First-principles data

Task: estimate the DFT-PBE result for cubic PbZrO3 in Pm-3m, No. 221.
Answer: min. optical phonon freq. at Γ (imag. as negative) -123.8 cm-1

Task: estimate the MACE-MPA-0 (machine-learned potential) result for the Co-Pt-Ni compound Co2PtNi in C2/m, No. 12.
Answer: min. optical phonon freq. at Γ (imag. as negative) 108.6 cm-1

Q: What does DFT-r2SCAN give for wurtzite AlN in P63mc (+3.6% biaxial strain in the (0001) plane, other dimensions held)?
A: The min. optical phonon freq. at Γ (imag. as negative) is 255.1 cm-1 and the mean high-frequency relative permittivity is 4.331.
In the lab, unstrained AlN (P63mc) shows an electronic permittivity of 4.6.

Task: estimate the DFT-r2SCAN result for CuPt-ordered GaAlAs2 in R3m.
Answer: min. optical phonon freq. at Γ (imag. as negative) 70.59 cm-1

Task: estimate the DFT-PBEsol result for the Mn-Fe compound MnFe3 in P4/mmm, No. 123.
Answer: min. optical phonon freq. at Γ (imag. as negative) 207.5 cm-1

Q: What does SevenNet-l3i5 (machine-learned potential) give for CdIn2SiO6 in P-6m2, No. 187?
A: The min. optical phonon freq. at Γ (imag. as negative) is -207.8 cm-1.

Q: What does MACE-MPA-0 (machine-learned potential) give for ordered Zr3Si0.5Ge0.5O8 in C2, No. 5?
A: The min. optical phonon freq. at Γ (imag. as negative) is 88.03 cm-1.

Task: estimate the PBE+D3(BJ) result for HfSeS in P-3m1 (+3% biaxial strain in the (0001) plane, other dimensions held).
Answer: min. optical phonon freq. at Γ (imag. as negative) 14.94 cm-1

Q: What does PET-MAD-S 1.6 (machine-learned potential) give for LiCuClBr in P3m1?
A: The min. optical phonon freq. at Γ (imag. as negative) is 40.92 cm-1.

Q: What does PET-OMat-S (machine-learned potential) give for LaBC in I4mm?
A: The min. optical phonon freq. at Γ (imag. as negative) is 124.3 cm-1.

Task: estimate the GFN1-xTB (tight binding) result for zincblende GeC in F-43m, No. 216 (+2.4% [111] uniaxial strain).
Answer: min. optical phonon freq. at Γ (imag. as negative) 563.6 cm-1

Task: estimate the DFT-PBE result for t-Te.
Answer: min. optical phonon freq. at Γ (imag. as negative) 82.05 cm-1